First-principles data

Compound & Space group & Theory & Compression modulus [GPa] & experimental value \\
\hline
NiS (nickel monosulfide) & #225 & PBE & 133 & NiS (NiAs type, P63/mmc): bulk modulus 156 GPa (isothermal, powder XRD) \\
Pt (platinum) & - & PBEsol & 288 & bulk modulus 278.3 GPa (fcc) \\
ZnGeSe$_2$ & #166 & LDA & 77 & - \\
SiGe$_{11}$ & #156 & PBEsol & 69 & - \\